Simulation summary

ωB97X-D3(BJ) predicts that the gas-phase silylation In(CH3)3 + SiH2Cl2 → In(SiHCl2)(CH3)2 + CH4 has a r_In–Si (new bond in product 1) of 2.55 Å, an In–Si Mayer bond order in the first product (new bond) of 0.85, an In Hirshfeld charge (first product) of 0.51 e, a length of the new hydrogen–carbon bond in the second reaction product of 1.10 Å and a Mayer bond order (MBO) of the newly formed H–C bond in the second product of 1.00.